orthorhombic HfO2 [Pca21, No. 29], Ti-O pair (Ti_Hf–O_i)
functional: HSE06
remark: the host may rearrange around O_i(+2)
E_bind (positive means attraction) for Ti_Hf (q = 0) + O_i (q = +2) ⇌ (Ti_Hf-O_i) (q = +2): 0.58 eV